formula & space group & functional & main component V_zz of the EFG tensor at Cs [×10²¹ V/m²] & (V_xx − V_yy)/V_zz at the Cs site & Cs quadrupolar coupling constant C_Q (absolute value) [MHz] & maximum cesium nuclear quadrupole resonance (NQR) frequency [MHz] & main component V_zz of the EFG tensor at K [×10²¹ V/m²] & (V_xx − V_yy)/V_zz at the K site \\
\hline
CsK₂BS₃ & Pmmn & r²SCAN+rVV10 & -9.69 & 0.24 & 0.803 & 0.171 & 1.98 & 0.30 \\